At the DD-RSH-CAM with spin-orbit coupling level, Na2HgSiO4 [#7] shows a calculated Eg of 5.02 eV.
At the DFT-r2SCAN level, RhCuAl2 [P4/mmm] shows a calculated Eg of 0.00 eV.
According to DFT-HSE06, ScAl3N4 [Amm2] has a calculated Eg of 4.15 eV.
According to DFT-r2SCAN, Lu2CrO6 [I-42m] has a calculated Eg of 2.44 eV.
According to DFT-r2SCAN, Lu3Bi13O24 [#146] has a calculated Eg of 2.77 eV.
According to DFT-r2SCAN, Hf4Ta8CuC10 [P2/m] has a calculated Eg of 0.00 eV.
According to DFT-HSE06, PmAlO3 [#167] (remark: 4f levels left out) has a calculated Eg of 6.04 eV.
According to DFT-HSE06, NaIn5Se8 [#216] has a calculated Eg of 0.45 eV.